First-principles data

When the Os$_\text{Ti}$ defect in antiferrodistortive SrTiO$_{3}$ (net spin 2 μB at charge +2 and 3 μB at charge +1) is calculated with DD-r²SCAN + one-dimensional multiphonon theory with HSE06 coupling (remark: the carrier changes its orbital on the way; depends on the cell's size; may include a distortion of the host itself; other routes probably dominate; such values missed their lab check badly, and real capture can be far faster), the electron trapping cross-section at 300 K, direct multiphonon mechanism, trap charge +2 before capture is 3.9e-20 cm².